Q: What does r²SCAN+rVV10 give for an F atom (bonded to Si of the surface; one of 2 alike) of reacted ClF3 (split into ClF (with no bond to the surface) and 2 × F (on Si)) on H-terminated 4H-SiC(0001) (one H per surface Si) (adsorption density 1.02 nm⁻²) (remark: other products may be lower)?
A: The interatomic distance of the F-Si bond (adsorbate to substrate) is 1.60 Å and the z coordinate relative to the highest non-hydrogen atom of the slab without adsorbate is 1.6 Å.

Task: estimate the PBEsol on rescaled r²SCAN geometries result for Ar migration by the interstitial mechanism in IrSi (Pnma) (on the way Ar takes a site of Si and pushes that atom out) (remark: not checked against measurements; the small cell strains the interstitial, raising its energy; the small cell strains the saddle, raising its energy; a lower path may have been missed).
Answer: migration barrier for 3D diffusion without ZPE correction 3.02 eV and ZPE-corrected 3D migration barrier (ZPE from r2SCAN) 3.01 eV

Q: What does rev-vdW-DF2 give for the band of the O-H stretch of hydrogen-bonded OH bonded to Si (the lower in wavenumber of 2 such; one mode per cell) at the reacting site before the step O-H* + SiMe3(NEt2) → O-SiMe2(NEt2)* + CH4 on a-SiO<sub>2</sub> with 4.1 surface OH sites per nm² (1.5 nm² surface cell) (remark: one small patch, and a learned potential made the glass)?
A: The d<sub>avg</sub> of the bonds involved in the stretching mode is 0.992 Å.

Q: What does r²SCAN+rVV10//rev-vdW-DF2 give for SiH4 adsorbed on Ru/Si-terminated CsCl-type RuSi(110) precovered with 7.2 Cl per nm² (0.97 nm² cell) (remark: the same calculation in rev-vdW-DF2 missed its lab check on clean surfaces; the surface itself rearranges; the layer rearranges into a higher form than its reference, and a lower one may exist)?
A: The adsorption energy, with more negative values meaning stronger binding is -0.94 eV.

Task: estimate the G0W0@ωB97X-D3(BJ)//ωB97X-D3(BJ) result for gaseous CuCl(py) (name: chloro(pyridine)copper) (remark: not checked against measurements).
Answer: vertical ionization energy from occupied level 13 (counted from the HOMO, degenerate levels as one) 16.2 eV, vertical ionization energy from occupied level 14 (counted from the HOMO, degenerate levels as one) 17.4 eV, vertical ionization energy from occupied level 15 (counted from the HOMO, degenerate levels as one) 17.5 eV, vertical ionization energy from occupied level 16 (counted from the HOMO, degenerate levels as one) 19.1 eV, vertical ionization energy from occupied level 17 (counted from the HOMO, degenerate levels as one) 21.8 eV and vertical ionization energy from occupied level 18 (counted from the HOMO, degenerate levels as one) 22.2 eV

Q: What does LAK on r²SCAN geometries give for an O atom (bonded to 1 Ga and 3 Zn; 3.01 Å from the defect) at interstitial H (charge -1; as a hydroxyl; nearest metals Zn at 2.2 Å, Ga at 2.5 Å, Zn at 2.5 Å, Zn at 2.7 Å and Ga at 3.0 Å) in amorphous oxide of Ga and Zn in the atomic ratio 1:1 (remark: such values missed their lab check; a learned potential made the glass; metals trap two of the electrons)?
A: The ¹⁷O C_Q is 2.71 MHz.

Q: What does r²SCAN+rVV10 give for the reaction HBr(g) → HBr(surface, split or whole) on pristine hexagonal-phase La<sub>2</sub>O<sub>3</sub>(0001) slab after HBr adsorption at 11.6 per nm² (1.20 nm² supercell) (remark: not checked against measurements; a rebuilt layer, which a real surface needn't reach)?
A: The coverage-averaged reaction energy, 0 → this coverage is -2.14 eV and the mean ΔE<sub>rxn</sub> from 7.5 nm⁻² up to this coverage is -1.91 eV.

Q: What does HSE06 (partly with r²SCAN force constants) + T-matrix and Boltzmann transport give for Sn substituting for Ga (SnGa) in GaInZnO<sub>4</sub> (R3m) (modeled as ordered, q = +1 defects at 1E20/cm³, no phonon scattering by electrons or holes) (remark: the same calculation in r2SCAN missed its lab check on dopants that give free carriers; the defect's scattering is probably a little low; the real, disordered material conducts heat much less well)?
A: The lattice thermal conductivity along the c axis at 300 K is 17.2 W m-1 K-1.